Calculated properties

Sc3GeTe2 (P-3m1) by HSE06 (remark: doubtful: it includes the strain energy of another functional's geometry) => formation energy -1.2 eV atom⁻¹
V4Cu2CN (P-3m1) by PET-OMAD-S (machine-learned potential) => average volume per atom 11 Å^3/atom